DFT results

bare monoclinic HfO2(001), C atom (bonded to 3 H and C; one of 3 alike) of intact adsorbed GaEt3, coverage 0.95 per nm²
functional: PBEsol ΔSCF on r2SCAN+rVV10 geometries
remark: not checked against measurements; the surface is metastable, as it has a lower form
core-level C 1s binding-energy shift (relative to C bonded to 3 H and C in gaseous GaEt3): -0.56 eV

amorphous Ga-Zn oxide (Ga:Zn = 2:1), nearest metal to an H on metal at an O vacancy holding two H (charge +2)
functional: r2SCAN ΔSCF
remark: not checked against measurements; a learned potential made the glass; most sites include a lasting rearrangement of the glass
scatter (1σ) of the core-level Ga 2p binding-energy shift (over 7 sites where that is Ga): 0.30 eV

amorphous 5:1:3 indium-gallium-zinc oxide, O atom (bonded to 1 In, 1 Ga and 1 Zn; to 2 In, 1 Ga and 1 Zn without the defect; 2.79 Å from the defect) at interstitial H (charge +1; as a hydroxyl; nearest metals Ga at 2.3 Å, In at 2.5 Å, Ga at 2.8 Å, In at 2.9 Å and Zn at 3.0 Å)
functional: r2SCAN
remark: such values missed their lab check; a learned potential made the glass; includes a lasting rearrangement of the glass
quadrupole coupling C_Q of ¹⁷O: 4.71 MHz
field-gradient asymmetry η: 0.80

gas-phase protolysis Ir(acac)(CO)2 + (CH3)3CNH2 → Ir((CH3)3CNH)(CO)2 + Hacac, Hacac: acetylacetone (enol), acac: acetylacetonate
functional: ωB97M-V//ωB97X-D3(BJ)
remark: this method missed its lab check on transition metals' reaction enthalpies
reaction enthalpy at 298 K: 128.9 kJ/mol
Gibbs energy of reaction at 100 °C and 1 bar: 120.9 kJ/mol
Gibbs energy of reaction at 200 °C and 1 bar: 119.2 kJ/mol
Gibbs energy of reaction at 300 °C and 1 bar: 117.6 kJ/mol
Gibbs energy of reaction at 400 °C and 1 bar: 116.0 kJ/mol

perovskite BaZrO$_3$ with 2 Zr replaced by Sn in a supercell of 8 formula units, one quasi-random cell, stress-free, space group P4/mmm, pseudocubic axes a ≤ b ≤ c
functional: PBEsol on r2SCAN+rVV10 geometries
remark: this method missed its lab check; its symmetry isn't settled
optical permittivity along a: 4.84
optical permittivity along b: 4.84
optical permittivity along c: 4.83

amorphous In-Ga-Zn oxide (In:Ga:Zn = 3:2:1), O atom (neighbours Ga at 1.94 Å (which has 5 O), Zn at 1.94 Å (4 O), In at 2.03 Å (5 O)), defect-free, quenched sample 3, 1 eV broadening, energy scale calibrated to ZnO's measured peak
functional: r2SCAN with a full core hole
remark: such values missed their lab check; a learned potential made the glass
onset of the O K-edge absorption (where the cross-section reaches 0.25 Mb): 531.51 eV
centroid of the O K-edge absorption (over 528 to 548 eV): 538.80 eV
peak energy of the O K-edge absorption (1st of 3 peaks): 534.3 eV
peak energy of the O K-edge absorption (2nd of 3 peaks): 536.8 eV
peak energy of the O K-edge absorption (3rd of 3 peaks): 538.3 eV

the reactant complex of the gas-phase oxidative addition Ir(Me-amd)(CO)2 + SiH2Cl2 → Ir(Me-amd)(SiH2Cl)Cl(CO)2, singlet; Me-amd: N,N'-dimethylacetamidinate
functional: ωB97M-V//ωB97X-D3(BJ)
remark: not checked against measurements
enthalpy at 298 K relative to the separated reactants: -26.8 kJ/mol

amorphous Ga-Zn oxide (Ga:Zn = 1:2), O atom (bonded to 1 Ga and 3 Zn; 3.72 Å from the defect) at interstitial H (charge -1; as a hydroxyl; nearest metals Zn at 2.5 Å, Ga at 2.5 Å, Zn at 2.6 Å, Zn at 2.7 Å and Zn at 3.0 Å)
functional: HSE06 on r2SCAN geometries
remark: such values missed their lab check; a learned potential made the glass; metals trap two of the electrons, and in HSE06 such forms are almost never as stable as charge +1; includes a lasting rearrangement of the glass
quadrupole coupling C_Q of ¹⁷O: 2.12 MHz

clean Al(111), band of the antisymmetric Mo-O stretch of O bonded to Al and Mo (mixed with the Al-O stretch of O bonded to Al and Mo; one mode per cell) at the reacting site after the step MoO2Cl2 → MoO2Cl* + Cl*, 1.1 nm² cell
functional: PBEsol
remark: the product may have lower forms
mean length of the stretching bonds: 1.840 Å

La-substituted Pbca ZrO$_2$ (antipolar orthorhombic), La/(all cations) = 6.25%, compensating O vacancy site fraction = 1.56%, clamped to the polar phase's (001) plane at +1% biaxial strain, in its own lowest orientation, one quasi-random Zr30La2O63 cell
functional: r2SCAN+rVV10
volume per cation site: 34.57 Å³
mean in-plane stress (positive if tensile): 2.7 GPa

reaction of Ir(OH)$_2$F$_4$ with H$_2$O to form Ir(OH)$_3$F$_3$ and HF in the gas phase
functional: ωB97X-D3(BJ)
Ir-O distance (new bond in the first product): 1.87 Å
Ir-O Mayer bond order (new bond in the first product): 1.14
Hirshfeld charge on the Ir in the first product: 0.76 e
H-F distance (new bond in the second product): 0.93 Å
H-F Mayer bond order (new bond in the second product): 0.97

amorphous 2:3:1 indium-gallium-zinc oxide, O atom (bonded to 2 In, 1 Ga and 1 Zn; 3.05 Å from the defect) at interstitial H (charge +1; as a hydroxyl; nearest metals Ga at 2.5 Å, In at 2.7 Å, In at 2.9 Å, Zn at 3.1 Å and Ga at 3.1 Å)
functional: HSE06 on r2SCAN geometries
remark: such values missed their lab check; a learned potential made the glass
quadrupole coupling C_Q of ¹⁷O: 3.26 MHz

an adlayer of IrCp on Ir(100), 1.86 nm² cell
functional: optB88-vdW//rev-vdW-DF2
remark: not checked against measurements
mean formation energy per adsorbate (3.8 per nm², against Ir(s), CH4(g) and H2(g)): 4.49 eV
mean formation energy per adsorbate (4.3 per nm², against Ir(s), CH4(g) and H2(g)): 4.78 eV
mean formation energy per adsorbate (4.8 per nm², against Ir(s), CH4(g) and H2(g)): 4.99 eV

V2N (P-31m), Pt migration by the interstitial mechanism
functional: r2SCAN
remark: not checked against measurements
migration barrier (within the (001) plane): 2.76 eV
migration barrier (in all three dimensions): 3.11 eV
solution energy at the highest saddle (against bulk Pt): 7.39 eV

dititanium nitride (Ti$_2$N) (P4$_2$/mnm), Fe-for-N substitution
functional: r2SCAN
remark: not checked against measurements
solution energy (against bulk Fe and N2): 6.78 eV

a Se vacancy with added H near the interface of amorphous Al2O3 on monolayer WSe2, 1.6 Å into the monolayer WSe2 from interface 1
functional: r2SCAN+rVV10
remark: one site in one model; includes a wider rearrangement of the stack; not checked against measurements
binding energy (positive if bound) relative to interstitial H 0.4 Å into the amorphous Al2O3 (Fermi level at the CBM of monolayer WSe2): 0.53 eV

amorphous In-Zn mixed oxide with a molar In-to-Zn ratio of 2:1, In atom (bonded to 6 O at 2.12 to 2.25 Å), defect-free, quenched sample 8
functional: r2SCAN
remark: such values missed their lab check, which had only other elements; a learned potential made the glass
quadrupole coupling C_Q of ¹¹⁵In: 120 MHz
field-gradient asymmetry η: 0.79

zinc blende Al0.75Sc0.25N with Be on 8.33% of the cation sites and O on 8.33% of the anion sites, stress-free, one quasi-random Al32Sc12Be4N44O4 cell
functional: HSE06 on r2SCAN+rVV10 geometries
remark: not checked against measurements
highest filled level relative to the wurtzite phase's (aligned at the anions): -0.12 eV
lowest empty level relative to the wurtzite phase's (aligned at the anions): -0.84 eV

surface reaction Si$_3$H$_8$* → SiH$_3$SiH$_2$* + SiH$_3$* over Si-terminated tetragonal MoSi$_2$(112) pre-covered by 5.6 I atoms per square nanometre, 1.24 nm² cell
functional: harmonic transition-state theory on optB88-vdW//rev-vdW-DF2
remark: the same calculation in rev-vdW-DF2 missed its lab check on clean surfaces' barriers; the surface itself rearranges; the layer rearranges into a higher form than its reference, and a lower one may exist; the barrier may be far too high, as the path may not begin at the reactant's lowest pose; the search may have missed a lower arrangement of the layer; only an estimate, as no saddle converged
log10 of the backward rate constant in s⁻¹ (300 °C, per site at unit coverages): -7.6

α-cristobalite SiO$_2$(101) slab bearing 4.9 single silanols (≡Si-OH) per square nanometer of surface, band of the O-C stretch of CH3 bonded to O (one mode per cell) at the reacting site after the step O-H* + SiMe3(OMe) → O-SiMe2(OMe)* + CH4, 1.6 nm² cell
functional: rev-vdW-DF2
remark: the product may have lower forms
mean length of the stretching bonds: 1.443 Å

reaction Ru(CH3)Cp(CO)2* → Ru(CH3)(CO)2* + (Cp)* on Ru(0001) precovered with 1.9 (Cp) per nm², 1.59 nm² cell
functional: r2SCAN+rVV10//rev-vdW-DF2
remark: the same calculation in rev-vdW-DF2 missed its lab check on clean surfaces' barriers; only an estimate, as no saddle converged; the clean surface's value is doubtful; it binds differently on the clean surface
energy of the transition state less that on the clean surface, both relative to the gas: -0.33 eV

reconstructed hydroxylated tetragonal SrTiO$_3$(001), SrO-terminated, with OH bridging two Sr and lattice OH, after adsorbing 3.3 HCl per nm², removal of one surface atom as SrCl2(g), 1.21 nm² cell
functional: r2SCAN+rVV10
remark: not checked against measurements; a rebuilt layer, which a real surface needn't reach; an upper bound
removal energy (at the easiest site found, with any ligands taken from the surface): 4.95 eV

solid ZrF$_4$ (C2/c), etch reaction ZrF4(s) + 3 H2O(g) → ZrF(OH)3(g) + 3 HF(g)
functional: ωB97M-V//r2SCAN+rVV10
remark: only r2SCAN+rVV10 has a lab check's verdict
overall reaction energy per atom removed: 4.21 eV

Mg-substituted InAlP$_2$ (P-4m2, 6.25% of In atoms replaced, dopant density 6.8×10²⁰ cm⁻³), ordered alloy, periodic array of neutral dopants, at the undoped r2SCAN lattice, no spin-orbit coupling
functional: TASK on r2SCAN geometries
remark: the same calculation in HSE06 missed its lab check
optical effective mass along c (undoped host with as many holes in rigid bands): 0.723 m_e
optical effective mass perpendicular to c (undoped host with as many holes in rigid bands): 0.613 m_e

Hf on W's site in amorphous W36Si14N50, mean over sites
functional: RPBE on r2SCAN geometries
remark: not checked against measurements; a learned potential made the glass; only 2 sites gave a value; sites were chosen for an easy hop of the host's atom
binding energy to a neighbouring W vacancy (positive if they attract): 0.35 eV
activation energy of the vacancy hop relative to W's own (barrier difference less binding): -0.81 eV

(100) germanium with a 2×1 dimer reconstruction and every dimer atom singly F-terminated, etch step (*Ge)GeF3 + HCl(g) → *GeH + GeClF3(g) (HCl breaking the last Ge-Ge back bond; once the site has reacted with 2 F2), 1.28 nm² cell
functional: HSE06-D3(BJ)//r2SCAN+rVV10
remark: its k-points omit Γ, so the gap may be too wide
calculated gap of the thin slab with its surface states (before the step): 1.82 eV
highest occupied level of the slab (before the step, relative to vacuum): -7.82 eV
lowest unoccupied level of the slab (before the step, relative to vacuum): -5.99 eV

a-SiOₓ (x = 1.75, Si$_{40}$O$_{70}$ model), reaction Si-Si + HBr → Si-Br + H-Si of one molecule with one Si-Si bond, at one 2.38 Å bond picked as typical, with the attacked Si bonded to 3 O and 1 Si, and the leaving Si to 3 O and 1 Si at angles of 107°, 108° and 118° to the bond
functional: transition-state theory on r2SCAN+rVV10
remark: not checked against measurements; the glass is a bond-switching model; other bonds change too; no tunnelling or back reaction
log10 of the prefactor in s⁻¹ (including the zero-point term, 900 °C): 12.6

amorphous In-Ga-Zn oxide (In:Ga:Zn = 1:3:6), Ga atom (bonded to 4 O; 3.63 Å from the defect) at interstitial H (charge -1; as a hydroxyl; nearest metals Zn at 2.4 Å, Ga at 2.4 Å, Zn at 2.5 Å, Zn at 2.6 Å and Ga at 2.6 Å)
functional: LAK on r2SCAN geometries
remark: such values missed their lab check; a learned potential made the glass; metals trap two of the electrons, and in HSE06 such forms are almost never as stable as charge +1; includes a lasting rearrangement of the glass
quadrupole coupling C_Q of ⁷¹Ga: 12.0 MHz

reaction Al(CH3CH(CH2)CH3)2* + ZrCp2Cl2* → Al(CH3CH(CH2)CH3)2Cl* + ZrCp2Cl* on Al-terminated D023-ZrAl3(110)
functional: harmonic transition-state theory on rev-vdW-DF2
remark: this method missed its lab check on barriers
log10 of the forward rate constant in s⁻¹ (200 °C, per site at unit coverages): 4.7
log10 of the forward rate constant in s⁻¹ (300 °C, per site at unit coverages): 5.8
log10 of the forward rate constant in s⁻¹ (400 °C, per site at unit coverages): 6.5
log10 of the backward rate constant in s⁻¹ (300 °C, per site at unit coverages): 2.8

oxygen vacancy with 2 added hydrogen atoms near the interface of Al$_2$O$_3$ on As-terminated GaAs(001), 1.8 Å into the amorphous Al2O3 from interface 1, the upper As-terminated (001) face of GaAs against Al2O3
functional: HSE06
remark: one site in one model; the passivant doesn't stay bonded at the defect; its depth differs with its charge; this method missed its lab check
isotropic Al-27 hyperfine coupling of the atom with the most spin (charge state +1): 343.1 MHz

Al diffusion along the Σ5 (001) twist grain boundary in fcc Cu
functional: r2SCAN
remark: this method missed its lab check; may depend on the cell's width
segregation energy from its most stable site in bulk Cu (negative if bound): -0.09 eV

clean 4H-SiC(11-20) surface, C atom (in C2H5O; bonded to 2 H, O and C) of reacted EtOH (split into C2H5O (on Si) and H (on C)), coverage 0.93 per nm²
functional: r2SCAN ΔSCF on r2SCAN+rVV10 geometries
remark: other products may be lower
core-level C 1s binding energy (from the vacuum level of the adsorbate-free surface, calibrated to one measured line): 291.11 eV
core-level C 1s binding-energy shift (relative to the substrate's own line): 3.30 eV
initial-state part of the C 1s shift (relative to the substrate's own line): 1.60 eV
final-state (screening) part of the C 1s shift (relative to the substrate's own line): 1.70 eV